Relaxed structures from a DFT study of interstitial H near the interface of ZrO2/SiO2 on Si(001)

They can include metastable forms and reference structures, such as a clean host or a free molecule. Learned potentials proposed many of the starting structures, and made any amorphous part.

A periodic cell (H5O130Si122Zr33, charge +1), relaxed in HSE06:
290
Lattice="10.8885 0 0 0 10.8885 0 1.0815 -0.3679 38.1182" pbc="T T T"
O 2.846 2.727 0.157
O 8.309 8.115 0.223
Si 4.024 3.847 0.303
Si 9.452 9.267 0.299
Si 1.589 1.727 0.429
Si 1.992 7.052 0.4
Si 4.086 9.389 0.445
Si 7.192 6.975 0.518
Si 7.499 1.8 0.597
Si 9.162 3.575 0.639
Si 2.812 0.053 1.639
Si 0.229 8.145 1.571
Si 8.466 0.017 1.738
Si 5.658 2.777 1.675
Si 3.016 5.458 1.733
Si 8.291 5.386 1.821
Si 5.617 8.194 1.76
Si 0.091 2.758 1.863
Si 4.252 1.38 2.998
Si 9.766 6.795 3.02
Si 1.512 9.535 3.021
Si 1.543 4.158 3.082
Si 4.325 6.803 3.144
Si 7.014 9.573 3.066
Si 9.768 1.296 3.209
Si 6.906 4.106 3.177
Si 5.609 0.029 4.401
Si 2.907 2.742 4.392
Si 2.894 8.191 4.4
Si 8.383 8.168 4.386
Si 8.331 2.709 4.452
Si 0.196 5.488 4.455
Si 0.236 10.838 4.512
Si 5.624 5.468 4.552
Si 1.583 1.377 5.803
Si 6.959 1.368 5.794
Si 4.226 4.086 5.818
Si 9.71 4.095 5.789
Si 1.546 6.849 5.795
Si 7.035 6.84 5.82
Si 4.262 9.546 5.779
Si 9.71 9.502 5.812
Si 8.336 0.003 7.126
Si 11.077 2.732 7.145
Si 2.885 5.477 7.148
Si 2.927 0.022 7.173
Si 5.611 2.734 7.15
Si 8.368 5.454 7.176
Si 5.637 8.195 7.151
Si 11.069 8.163 7.176
Si 4.285 1.387 8.537
Si 9.689 1.367 8.489
Si 1.534 4.122 8.503
Si 6.97 4.089 8.509
Si 4.265 6.817 8.505
Si 9.717 6.815 8.55
Si 1.542 9.536 8.511
Si 6.999 9.555 8.515
Si 11.027 -0.014 9.842
Si 2.922 2.792 9.849
Si 5.663 0.032 9.88
Si 8.317 2.713 9.862
Si 11.071 5.449 9.895
Si 5.617 5.452 9.87
Si 2.92 8.188 9.869
Si 8.339 8.188 9.887
Si 1.526 1.389 11.088
Si 9.654 4.093 11.203
Si 1.552 6.83 11.23
Si 6.954 6.828 11.226
Si 4.319 9.548 11.21
Si 6.995 1.366 11.298
Si 4.282 4.116 11.283
Si 9.675 9.547 11.281
Si 2.932 0.097 12.417
Si 11.022 2.664 12.448
Si 2.93 5.527 12.618
Si 8.31 5.478 12.572
Si 5.645 8.192 12.636
Si 11.074 8.18 12.592
Si 8.295 -0.029 12.709
Si 5.641 2.738 12.662
Si 1.488 4.055 13.723
Si 1.631 9.615 13.759
Si 4.244 1.327 13.943
Si 9.688 6.826 13.946
Si 9.742 1.338 13.95
Si 6.98 4.142 14.017
Si 4.219 6.937 14.057
Si 6.963 9.488 14.159
Si 2.579 2.526 15.072
Si 10.89 5.191 15.083
Si 0.521 0.194 15.173
Si 8.681 2.999 15.193
Si 3.249 8.794 15.231
Si 5.062 10.413 15.241
Si 5.821 5.78 15.306
Si 8.191 7.857 15.473
O 1.528 1.399 15.612
O 9.797 4.099 15.716
O 7.017 6.774 15.805
H 0.78 5.814 16.177
O 2.972 3.329 16.436
O 8.095 2.256 16.541
H 5.341 -0.053 16.645
O 11.176 10.277 16.589
O 5.074 5.369 16.702
O 2.475 8.691 16.712
O 8.867 8.133 16.963
Si 1.266 9.396 17.55
Si 7.743 2.731 18.025
Si 2.487 3.394 17.968
O 6.338 3.53 18.032
O 9.982 5.973 18.037
O 0.948 3.967 18.088
Si 5.187 4.667 18.129
Si 9.752 7.573 18.203
O 11.2 8.281 18.236
O 2.59 1.938 18.633
O 9.03 3.615 18.586
O 3.697 4.265 18.644
Si 10.419 4.544 18.653
O 1.93 10.286 18.733
O 7.461 1.514 19.019
O 5.788 5.639 19.295
Si 2.021 0.774 19.576
O 8.992 7.83 19.648
O 11.413 1.262 19.993
H 8.137 4.257 19.952
O 6.625 10.135 20.074
O 10.636 4.737 20.238
Si 7.5 0.6 20.339
O 9.083 0.298 20.58
O 7.778 4.534 20.822
Si 6.273 5.264 20.78
O 2.908 0.609 20.918
Si 10.364 1.057 21.175
Si 9.174 8.018 21.248
Zr 5.966 8.84 21.382
O 5.303 4.189 21.51
O 6.4 6.661 21.554
O 7.021 1.289 21.712
O 10.363 8.922 21.697
O 3.277 5.78 21.769
O 4.139 8.244 21.945
O 10.046 2.469 21.986
Zr 9.9 4.528 21.994
O 9.245 6.564 22.038
O 7.847 8.596 22.093
O 2.883 3.167 22.262
Si 3.912 4.39 22.293
O 1.554 7.689 22.278
O 10.994 0.291 22.457
Si 3.029 7.203 22.485
O 5.367 10.314 22.673
Zr 3.166 1.035 22.83
O 11.4 4.879 23.216
Zr 0.69 9.228 23.236
Zr 7.613 6.709 23.442
O 2.587 9.974 23.377
Zr 6.594 0.882 23.622
O 4.897 1.956 23.695
O 1.62 1.82 23.821
O 3.899 4.616 23.939
O 6.536 5.063 23.919
O 8.927 4.889 23.983
Zr 10.456 1.536 24.111
O 8.439 2.001 24.101
O 3.377 7.232 24.146
O 5.907 7.654 24.128
Zr 1.916 3.815 24.297
Zr 4.441 9.241 24.261
O 11.489 7.823 24.803
Zr 10.459 6.021 24.915
O 8.776 7.453 24.9
O 10.677 10.61 24.874
O 6.256 10.18 24.992
Zr 7.539 3.633 25.144
Zr 5.073 5.951 25.103
O 3.738 0.317 25.201
O 11.034 3.122 25.352
O 6.61 1.705 25.632
O 1.424 5.481 25.593
Zr 4.579 2.191 25.85
O 2.753 3.023 26.005
O 5.626 4.029 26.02
Zr 2.184 7.324 26.157
O 3.742 8.777 26.161
O 6.74 6.282 26.442
O 3.802 6.039 26.634
O 8.63 9.772 26.646
O 9.807 5.999 26.753
Zr 6.83 -0.236 26.885
Zr 8.327 7.603 26.932
Zr 10.546 10.43 26.948
O 1.499 0.799 27.002
O 8.025 3.763 27.029
O 1.311 9.136 27.025
O 9.96 1.481 27.143
Zr 3.046 10.473 27.064
Zr 0.963 2.74 27.295
O 4.754 0.877 27.467
O 6.531 8.828 27.706
Zr 6.534 4.92 28.02
O 1.957 6.894 28.203
O 10.002 7.949 28.163
O 7.298 1.144 28.306
O 10.414 3.934 28.343
O 2.285 3.766 28.455
Zr 8.918 2.49 28.554
O 4.956 3.658 28.557
Zr 3.396 5.472 28.651
O 8.043 6.204 28.685
Zr 9.973 5.873 28.937
O 5.244 6.387 28.987
O 2.816 9.709 29.038
O 10.647 10.349 29.025
Zr 0.864 8.523 29.15
Zr 5.638 1.885 29.362
O 0.91 1.889 29.514
O 7.335 3.472 29.553
Zr 5.807 8.328 29.561
O 5.447 10.503 29.811
O 3.756 1.523 30.025
O 11.093 6.952 30.267
O 9.27 1.869 30.436
Zr 2.361 2.967 30.372
O 2.911 5.099 30.52
O 7.413 8.224 30.557
Zr 3.655 10.378 30.692
Zr 10.911 0.493 30.769
O 9.576 4.662 30.927
O 4.462 8.496 31.068
O 0.925 9.374 31.053
O 5.868 2.516 31.411
Zr 7.942 3.26 31.585
O 1.969 0.883 31.764
O 1.08 3.701 31.845
Si 7.736 8.42 32.129
O 3.535 3.397 32.229
Si 10.605 4.516 32.157
O 7.092 4.947 32.262
O 2.447 7.225 32.437
O 9.201 7.866 32.376
Zr 11.188 7.903 32.358
O 9.895 0.105 32.457
O 7.485 9.965 32.5
Si 4.851 2.607 32.688
Zr 2.55 5.196 32.656
O 7.836 1.718 32.796
O 11.26 5.839 32.79
O 6.542 7.6 32.946
O 3.21 9.855 32.864
O 4.273 1.121 33.029
Si 8.426 0.258 33.114
Si 2.758 0.495 33.159
O 4.763 5.964 33.155
Zr 4.09 7.977 33.176
O 9.796 3.615 33.268
Si 6.409 5.953 33.292
O 5.445 3.306 34.031
O 11.19 8.738 34.142
O 1.934 0.799 34.474
O 2.447 5.234 34.602
O 8.275 0.084 34.73
O 7.214 5.842 34.698
Si 10.005 3.447 34.932
O 3.426 7.63 35.009
O 11.527 2.889 35.271
O 8.808 2.512 35.432
O 9.268 7.466 35.439
O 3.498 2.528 35.506
O 9.649 4.916 35.488
Si 1.968 1.95 35.632
Si 5.122 2.79 35.566
Si 2.448 6.473 35.645
Si 10.753 8.15 35.579
O 6.216 1.573 35.696
Si 8.499 6.062 35.681
Si 7.828 1.254 35.754
O 11.834 7 35.913
O 5.436 3.787 36.814
O 10.802 9.221 36.819
O 1.879 1.249 37.085
O 2.866 5.901 37.1
O 7.866 6 37.169
O 8.164 0.803 37.252
H 10.709 3.618 37.417
H 5.812 9.593 37.35
O 4.08 7.893 38.087

A periodic cell (H5O130Si122Zr33, charge -1), relaxed in HSE06:
290
Lattice="10.8885 0 0 0 10.8885 0 1.0815 -0.3679 38.1182" pbc="T T T"
O 2.872 2.707 0.202
Si 4.046 3.834 0.311
O 8.333 8.099 0.255
Si 9.475 9.253 0.287
Si 1.608 1.711 0.444
Si 2.015 7.037 0.382
Si 7.21 6.961 0.521
Si 4.117 9.376 0.456
Si 7.519 1.782 0.591
Si 9.187 3.557 0.648
Si 2.838 0.036 1.649
Si 0.256 8.13 1.562
Si 8.493 0.002 1.735
Si 5.685 2.763 1.682
Si 3.035 5.447 1.732
Si 8.313 5.369 1.825
Si 5.644 8.178 1.775
Si 0.113 2.74 1.881
Si 4.284 1.361 3.005
Si 9.797 6.777 3.017
Si 1.539 9.51 3.024
Si 1.572 4.141 3.088
Si 4.348 6.782 3.15
Si 7.047 9.557 3.072
Si 9.792 1.273 3.217
Si 6.935 4.085 3.186
Si 5.641 0.008 4.408
Si 2.938 2.723 4.398
Si 8.416 8.147 4.389
Si 2.922 8.169 4.408
Si 8.36 2.686 4.461
Si 0.224 5.47 4.458
Si 0.265 10.814 4.517
Si 5.651 5.447 4.558
Si 6.992 1.343 5.805
Si 1.616 1.353 5.807
Si 4.259 4.061 5.827
Si 9.745 4.071 5.794
Si 1.577 6.824 5.803
Si 7.068 6.817 5.824
Si 4.296 9.522 5.784
Si 9.744 9.476 5.819
Si 8.371 -0.026 7.136
Si 2.961 -0.002 7.178
Si 0.224 2.707 7.152
Si 5.646 2.709 7.159
Si 8.403 5.428 7.181
Si 2.918 5.452 7.158
Si 0.215 8.136 7.184
Si 5.673 8.17 7.158
Si 9.726 1.34 8.496
Si 4.324 1.358 8.545
Si 1.571 4.093 8.514
Si 7.009 4.061 8.517
Si 4.305 6.788 8.512
Si 1.581 9.507 8.515
Si 7.038 9.523 8.528
Si 9.754 6.783 8.558
Si 11.067 -0.045 9.845
Si 5.703 0.003 9.89
Si 8.356 2.685 9.87
Si 2.967 2.764 9.858
Si 5.658 5.423 9.881
Si 11.106 5.419 9.908
Si 8.376 8.147 9.901
Si 2.962 8.161 9.874
Si 1.573 1.355 11.088
Si 9.688 4.062 11.218
Si 1.598 6.799 11.234
Si 4.364 9.513 11.221
Si 7.034 1.339 11.307
Si 4.33 4.085 11.296
Si 6.997 6.785 11.25
Si 9.718 9.511 11.282
Si 2.977 0.065 12.421
Si 11.069 2.63 12.443
Si 8.34 5.425 12.611
Si 2.981 5.501 12.625
Si 11.121 8.147 12.594
Si 8.338 -0.067 12.705
Si 5.69 2.71 12.685
Si 5.688 8.155 12.654
Si 1.539 4.022 13.712
Si 1.684 9.578 13.76
Si 9.796 1.292 13.931
Si 9.74 6.791 13.946
Si 4.286 1.294 13.951
Si 7.019 4.086 14.083
Si 4.269 6.898 14.083
Si 7.014 9.456 14.166
Si 2.625 2.505 15.08
Si 10.943 5.151 15.078
Si 0.568 0.157 15.169
Si 8.744 2.91 15.225
Si 3.298 8.764 15.243
Si 5.112 10.383 15.249
Si 5.86 5.747 15.366
Si 8.258 7.832 15.478
O 1.567 1.373 15.584
O 9.855 4.045 15.66
O 7.084 6.745 15.762
H 0.847 5.769 16.161
O 3.016 3.321 16.422
H 5.395 -0.074 16.646
O 8.261 2.104 16.56
O 11.218 10.241 16.572
O 2.514 8.676 16.703
O 5.128 5.431 16.78
O 8.937 8.103 16.947
Si 1.305 9.372 17.561
O 6.452 3.466 17.706
Si 7.86 2.713 18.017
Si 2.565 3.38 17.98
O 10.056 5.936 17.987
O 1.058 4.009 18.108
Si 5.338 4.566 18.13
Si 9.808 7.519 18.204
O 11.25 8.246 18.218
O 9.19 3.539 18.471
O 2.6 1.899 18.586
O 3.84 4.161 18.632
Si 10.485 4.522 18.672
O 1.953 10.275 18.726
O 7.45 1.62 19.098
H 5.456 7.93 19.331
O 6.056 5.315 19.35
Si 2.014 0.773 19.573
O 9.043 7.768 19.624
O 11.389 1.245 19.936
O 6.578 10.25 20.128
O 10.678 4.75 20.244
Si 7.488 0.659 20.398
O 9.07 0.31 20.569
O 2.867 0.637 20.92
Si 6.38 5.067 20.91
Zr 5.893 8.612 20.977
Si 10.365 1.049 21.151
O 7.825 4.451 21.231
Si 9.161 8.003 21.235
O 5.248 4.087 21.551
O 6.309 6.55 21.562
O 10.315 8.958 21.675
O 7.05 1.347 21.779
O 3.34 5.848 21.759
Zr 9.726 4.494 21.909
O 7.747 8.511 21.919
O 10.055 2.443 21.976
O 9.299 6.599 22.09
O 4.214 8.35 22.088
O 1.608 7.78 22.197
O 2.812 3.224 22.27
Si 3.881 4.417 22.314
O 11.014 0.297 22.428
Si 3.059 7.259 22.487
O 4.989 -0.193 22.766
Zr 3.203 1.043 22.839
O 11.288 4.851 23.244
Zr 0.672 9.258 23.203
Zr 7.544 6.695 23.37
O 2.517 10.029 23.456
Zr 6.456 0.968 23.629
O 4.841 2.171 23.801
O 1.595 1.842 23.857
O 3.82 4.682 23.955
O 8.85 4.927 24.019
O 6.462 5.073 23.95
Zr 10.433 1.579 24.057
O 8.415 2.085 24.139
O 3.334 7.257 24.149
O 5.89 7.644 24.185
Zr 4.466 9.287 24.181
Zr 1.848 3.842 24.258
Zr 10.416 6.057 24.832
O 11.451 7.862 24.755
O 10.614 -0.233 24.86
O 8.711 7.481 24.862
O 6.294 10.185 24.901
Zr 7.522 3.676 25.137
Zr 5.032 5.992 25.108
O 3.753 0.4 25.251
O 10.982 3.129 25.372
O 1.363 5.531 25.577
O 6.562 1.714 25.672
Zr 4.527 2.283 25.899
O 2.689 3.083 26.032
O 5.603 4.087 26.083
Zr 2.141 7.363 26.108
O 3.699 8.821 26.105
O 6.695 6.323 26.486
O 3.749 6.082 26.648
O 8.594 9.794 26.644
O 9.753 6.035 26.711
Zr 6.803 -0.183 26.819
Zr 8.292 7.617 26.867
Zr 10.517 10.455 26.906
O 1.465 0.821 27.014
O 1.275 9.16 27.005
Zr 3.036 10.503 27.017
O 7.984 3.777 27.058
O 9.932 1.494 27.176
Zr 0.923 2.765 27.252
O 4.723 0.907 27.518
O 6.452 8.896 27.691
Zr 6.489 4.934 28.02
O 9.976 7.971 28.137
O 1.886 6.907 28.191
O 7.272 1.137 28.316
O 10.378 3.954 28.345
Zr 8.875 2.513 28.537
O 2.229 3.805 28.472
O 4.905 3.659 28.58
Zr 3.339 5.511 28.626
O 8.023 6.2 28.695
Zr 9.949 5.909 28.867
O 5.192 6.417 28.997
O 2.807 9.695 29.013
O 10.623 10.364 29.025
Zr 0.834 8.547 29.115
Zr 5.601 1.868 29.35
Zr 5.77 8.362 29.526
O 0.89 1.906 29.557
O 7.283 3.464 29.572
O 5.399 10.52 29.857
O 3.718 1.526 30.06
O 11.039 6.991 30.268
O 9.233 1.873 30.441
Zr 2.35 2.992 30.358
O 2.885 5.135 30.531
O 7.374 8.258 30.544
Zr 10.881 0.51 30.745
Zr 3.586 10.375 30.678
O 9.544 4.64 30.964
O 0.946 9.389 31.041
O 4.432 8.501 31.078
O 5.85 2.497 31.438
Zr 7.915 3.254 31.56
O 1.946 0.883 31.8
O 1.075 3.714 31.858
Si 7.71 8.447 32.108
O 3.528 3.421 32.238
Si 10.591 4.513 32.169
O 7.085 4.946 32.282
Zr 11.164 7.909 32.301
O 2.423 7.24 32.442
O 9.175 7.903 32.372
O 9.882 0.098 32.461
O 7.455 9.986 32.51
Zr 2.526 5.21 32.627
Si 4.832 2.617 32.699
O 7.842 1.74 32.836
O 11.237 5.851 32.788
O 6.536 7.612 32.945
O 3.21 9.867 32.897
Si 8.418 0.269 33.11
O 4.245 1.155 33.106
Zr 4.081 7.988 33.139
Si 2.743 0.501 33.177
O 4.759 5.976 33.165
O 9.828 3.612 33.316
Si 6.402 5.968 33.289
O 5.432 3.319 34.051
O 11.191 8.718 34.13
O 1.927 0.798 34.509
O 2.437 5.234 34.599
O 8.279 0.083 34.738
O 7.211 5.859 34.707
Si 10.018 3.449 34.956
O 3.429 7.642 35.013
O 11.535 2.893 35.335
O 8.83 2.509 35.484
O 9.645 4.911 35.533
O 9.275 7.463 35.464
O 3.503 2.528 35.564
Si 5.125 2.791 35.569
Si 2.459 6.478 35.622
Si 10.767 8.14 35.56
O 6.227 1.581 35.719
Si 1.974 1.946 35.655
Si 8.497 6.062 35.682
Si 7.837 1.252 35.754
O 11.847 7.003 35.944
O 5.447 3.78 36.834
O 10.806 9.213 36.817
O 1.893 1.235 37.115
O 2.889 5.9 37.089
O 7.862 6.006 37.18
O 8.164 0.783 37.261
H 10.755 3.616 37.442
H 5.85 9.584 37.369
O 4.115 7.88 38.105
